First-principles data

Crystal & Case & Method & Remark & Result \\
\hline
a-InGaZnO (In:Ga:Zn = 4:1:1) & metal atom (of those within 4 Å) whose 1s level changes most at interstitial H (charge +1) & r2SCAN & such values missed their lab check; a learned potential made the glass; some sites aren't minima in HSE06; some sites include a lasting rearrangement of the glass & absolute ⁷¹Ga C_Q (mean of 4 sites where that metal is Ga) 22.3 MHz; minimum absolute ⁷¹Ga quadrupolar coupling constant C_Q among 4 sites where that atom is Ga 17.5 MHz; ⁷¹Ga nuclear quadrupole coupling constant C_Q (largest absolute value, 4 sites with Ga in that position) 27.5 MHz; standard deviation (1σ) of the magnitude of the ⁷¹Ga quadrupolar coupling constant C_Q over 4 sites where that atom is Ga 4.3 MHz \\
amorphous Ga-Zn oxide (Ga:Zn = 1:1) & nearest metal to an H on metal at an O vacancy holding one H (charge -1; with two electrons trapped on metals) & r2SCAN & such values missed their lab check; a learned potential made the glass; some sites may ionize in a larger cell; some sites include a lasting rearrangement of the glass & absolute ⁷¹Ga C_Q (mean of 11 sites where that metal is Ga) 18.0 MHz; minimum absolute ⁷¹Ga quadrupolar coupling constant C_Q among 11 sites where that atom is Ga 9.2 MHz; ⁷¹Ga nuclear quadrupole coupling constant C_Q (largest absolute value, 11 sites with Ga in that position) 30.2 MHz; standard deviation (1σ) of the magnitude of the ⁷¹Ga quadrupolar coupling constant C_Q over 11 sites where that atom is Ga 5.6 MHz \\